Simulation summary

According to r2SCAN+rVV10, In2S3 (monolayer, structure type α-In2Se3) (ε_biaxial = +1%, optimised from a polar initial guess, 4-coordinated metal side down and 6-coordinated side up) (remark: not checked against measurements) has a shortest In-S distance (In with 4 neighbors) of 2.38 Å, a longest In-S distance (In with 4 neighbors) of 2.52 Å, a shortest In-S distance (In with 6 neighbors) of 2.55 Å and a longest In-S distance (In with 6 neighbors) of 2.78 Å.